First-principles data

B4P3N (P-43m, #215) | DFT (PBE) | Vickers hardness predicted by an empirical model 27.52 GPa | longitudinal wave velocity of the polycrystalline aggregate 11.86 km s⁻¹ | vt (polycrystal) 7.726 km s⁻¹ | Debye temperature ΘD from the average sound velocity 1162 K
Ga4SbAs3 (P-43m, #215) | DFT-LDA | Vickers hardness predicted by an empirical model 6.071 GPa | longitudinal wave velocity of the polycrystalline aggregate 4.674 km s⁻¹ | vt (polycrystal) 2.702 km s⁻¹ | Debye temperature ΘD from the average sound velocity 311.4 K
Al4AsP3 (P-43m, #215) | DFT (PBEsol) | Vickers hardness predicted by an empirical model 6.663 GPa | longitudinal wave velocity of the polycrystalline aggregate 7.221 km s⁻¹ | vt (polycrystal) 4.026 km s⁻¹ | Debye temperature ΘD from the average sound velocity 483.5 K
Si3Ge5 (P-43m, #215) | r2SCAN meta-GGA | Vickers hardness predicted by an empirical model 9.182 GPa | longitudinal wave velocity of the polycrystalline aggregate 6.180 km s⁻¹ | vt (polycrystal) 3.777 km s⁻¹ | Debye temperature ΘD from the average sound velocity 444.6 K
In2Al2AsP2Sb (Pm, #6) | DFT (PBEsol) | Vickers hardness predicted by an empirical model 4.776 GPa | longitudinal wave velocity of the polycrystalline aggregate 4.896 km s⁻¹ | vt (polycrystal) 2.679 km s⁻¹ | Debye temperature ΘD from the average sound velocity 302.0 K
In4AsP3 (P-43m, #215) | GFN1-xTB (tight binding) | Vickers hardness predicted by an empirical model 3.432 GPa | longitudinal wave velocity of the polycrystalline aggregate 4.401 km s⁻¹ | vt (polycrystal) 2.168 km s⁻¹ | Debye temperature ΘD from the average sound velocity 241.8 K
Al5GaN6 (P31m, #157) | DFT (PBE) | Vickers hardness predicted by an empirical model 17.88 GPa | longitudinal wave velocity of the polycrystalline aggregate 9.714 km s⁻¹ | vt (polycrystal) 5.662 km s⁻¹ | Debye temperature ΘD from the average sound velocity 845.5 K
Ga6PN5 (P31m, #157) | DFT (PBEsol) | Vickers hardness predicted by an empirical model 13.70 GPa | longitudinal wave velocity of the polycrystalline aggregate 7.028 km s⁻¹ | vt (polycrystal) 3.987 km s⁻¹ | Debye temperature ΘD from the average sound velocity 567.3 K